Simulation summary

MgZnAl₄O₈ (space group F-43m, No. 216) / DFT (PBEsol) / Hill shear modulus: 101.5 GPa / Young's modulus (Voigt–Reuss–Hill average): 259.9 GPa / elastic stiffness constant C11: 280.1 GPa / elastic stiffness constant C12: 155.4 GPa